Computed values

With DFT (r2SCAN), we obtain for Hf₃In₃Al₂ (No. 189) an imaginary part of the dielectric constant due to interband transitions at 0.5 eV of 38, an imaginary part of the dielectric constant due to interband transitions at 0.75 eV of 27, an imaginary part of the dielectric constant due to interband transitions at 1 eV of 36, an imaginary part of the dielectric constant due to interband transitions at 1.25 eV of 35, an imaginary part of the dielectric constant due to interband transitions at 1.5 eV of 26 and an imaginary part of the dielectric constant due to interband transitions at 2 eV of 21.